Computed values

compound & symmetry & case & lab value & functional & result \\
\hline
SiO2(110) surface & C222_1 & thickness t = 4.3 Å & SiO2 (phase not stated): mean surface energy 0.307 J/m² (silica) & r²SCAN & surface energy 0.6 J/m2 \\
CeIr2 & Fd-3m & Fe replacing Ir, 1-in-16 replacement & - & GGA-PBE & substitution energy 0.8 eV \\
rock-salt KCl & Fm-3m & (001) surface, 12.5 Å film & KCl (Fm-3m): electron affinity 0.413 eV & PBE+D3 & electron affinity 1.2 eV \\
Cu & Fm-3m & (111) surface, 8.3 Å film & - & LDA & density of states within about 0.2 eV of the Fermi level 0.331 states/eV per atom \\